[r2SCAN+rVV10] PSG with a 1:8 P:Si atomic ratio (modeled as Si32P4O74), one H2 molecule, at one cell's bottleneck, in a ring of 9 Si, 1 P and 10 O atoms, centred 2.13 Å from the nearest atom of the undisturbed glass, closest contact H to O 2.35 Å, at the transition state (remark: the glass is a bond-switching model): net AIM charge on the molecule = 0.00 e, molecular bond length = 0.743 Å, maximum atomic displacement of the glass = 0.35 Å, glass strain energy = 0.14 eV
[HSE] substitutional V on the W site in freestanding monolayer 2H-WSe2 (remark: such sites, shapes and spins missed their lab check): net spin magnetic moment (q = -1) = 0.0 Bohr magnetons, d_NN(V–Se), q = -1 = 2.47 Å, Bader net charge on vanadium in charge state -1 = 1.30 e
[ωB97M-V/C-PCM//B3LYP-D4 with no outer waters] [Co(NH3)3(H2O)3]^2+ + NH3 <=> [Co(NH3)4(H2O)2]^2+ + H2O (aqueous) (remark: the same calculation in ωB97M-V/SMD missed its lab check): decadic logarithm of the complexation constant at 25 °C = 3.9
[ωB97M-V//ωB97X-D3(BJ)] gas-phase dissociative electron attachment e⁻ + GaCl2(OSiMe3) → GaCl(OSiMe3) + Cl⁻ (remark: not checked against measurements): thermochemical threshold E_th(0 K) = 0.64 eV
[PBEsol ΔSCF on r2SCAN+rVV10 geometries] bare Ge(100), with buckled dimers (p(2×2)), F atom (bonded to Ge of the surface; one of 2 alike) of reacted F2 (split into 2 × F (on Ge)), coverage 0.78 per nm² (remark: other products may be lower): F 1s XPS peak position on a binding-energy scale zeroed at the adsorbate-free surface's vacuum level and calibrated with one measured line = 688.73 eV
[r2SCAN+rVV10] TiCl4 adsorbed on fluorinated MgO(111), with 13.1 bridging F per nm², coverage 1.09 per nm², intact: slab deformation energy = 0.00 eV, E_def(adsorbate) = 0.00 eV, adsorbate-surface interaction energy relative to the deformed fragments = -0.35 eV, nonlocal vdW term of the adsorption energy = -0.27 eV, change in zero-point vibrational energy on adsorption = 0.01 eV, highest harmonic ν̃ of the adsorbate = 505 1/cm
[HSE06 on r2SCAN geometries] amorphous In-Ga-Zn oxide (In:Ga:Zn = 2:2:1), In atom (bonded to 5 O; 3.83 Å from the defect) at interstitial H (charge -1; as H on metal; nearest metals In at 1.8 Å, In at 1.9 Å, Ga at 2.7 Å, Ga at 3.2 Å and In at 3.4 Å) (remark: such values missed their lab check, which had only other elements; a learned potential made the glass; usually not the lowest form at this charge): ¹¹⁵In C_Q = 156 MHz
[HSE06 on r2SCAN geometries] amorphous ternary oxide containing indium and gallium in a mole ratio of 1 to 1, O atom (neighbours Ga at 1.84 Å (which has 4 O), In at 2.16 Å (3 O), In at 2.17 Å (5 O); 3.11 Å from the defect) at interstitial H (charge 0; as a hydroxyl; nearest metals Ga at 2.4 Å, Ga at 2.6 Å, In at 2.7 Å, In at 2.8 Å and Ga at 2.8 Å) (remark: a learned potential made the glass; this form is never the stable one in HSE06): s-orbital spin population in the atom's PAW sphere = 0.006 electrons, p-electron spin moment of the atom within its PAW sphere = 0.058 electrons
[r²SCAN] 4H-silicon carbide, substitutional hydrogen on the carbon site, 4H polytype, quasi-cubic (k) C site, charge +1, H relaxed off the site: off-center displacement of H = 0.99 Å
[HSE06-D3//r2SCAN+rVV10] MeCHO adsorbed on amorphous SiO2 with 4.1 Si-CH3 per nm², coverage 0.69 per nm², intact (remark: not checked against measurements; one small patch, and a learned potential made the glass; at best metastable, as a reacted form is lower in r2SCAN+rVV10): binding energy to the surface (negative if bound) = -0.53 eV
[r2SCAN+rVV10] rhombohedral Sb2Te3 (R-3m), B on Sb's site: QTAIM charge of the B atom with the defect in the 0 charge state = -0.01 e
[DFT-LDA] Sc/Nb co-substituted Pca2₁ HfO2 (Sc on 3.12% of cation sites, Nb on 3.12% of cation sites), stress-free, one quasi-random Hf30ScNbO64 cell, single domain, axis 1 the long one and 3 along the polarization as counted from fluorite (remark: not checked against measurements): C44 = 95 GPa, C55 = 101 GPa, C66 = 143 GPa
[ωB97M-V//ωB97X-D3(BJ)] gas-phase dissociative ionization e⁻ + SiF3(acac) → SiF3 + acac⁺ (rearranged) + 2 e⁻, acac: acetylacetonato (remark: not checked against measurements): thermochemical threshold E_th(0 K) = 13.12 eV
[RPBE//rev-vdW-DF2] vanadium(II) fluoride (VF2) (No. 136) (remark: has imaginary modes; open d shells are described poorly without a U; only collinear orders in a small cell were searched): net magnetic moment per f.u. = 0.00 Bohr magnetons, highest magnetic moment on any atom = 2.67 Bohr magnetons
[PBEsol ΔSCF on r2SCAN+rVV10 geometries] Si(100)-(2×1):Cl with Cl–Si–Si–Cl dimers, C atom (in C2H5; bonded to 3 H and C) of reacted AlEt3 (split into C4H10AlCl (with Cl from the slab, with no bond to the surface) and C2H5 (on Si)), coverage 0.85 per nm² (remark: its lab check passed, but had no case like this; other products may be lower): C 1s XPS peak position on a binding-energy scale zeroed at the adsorbate-free surface's vacuum level and calibrated with one measured line = 289.44 eV
[r2SCAN+rVV10] free-standing (110) film of 10 cation layers cut from zinc blende (F-43m) AlN, indexed on a 4.4 × 4.4 × 4.4 Å cell, bare (remark: not checked against measurements): cation interlayer distance d_1,2, counted from the surface and averaged over the two sides of the slab = 1.303 Å, cation interlayer distance d_2,3, counted from the surface and averaged over the two sides of the slab = 1.603 Å, cation interlayer distance d_3,4, counted from the surface and averaged over the two sides of the slab = 1.526 Å, cation interlayer distance d_4,5, counted from the surface and averaged over the two sides of the slab = 1.548 Å, cation interlayer distance d_5,6, counted from the surface and averaged over the two sides of the slab = 1.539 Å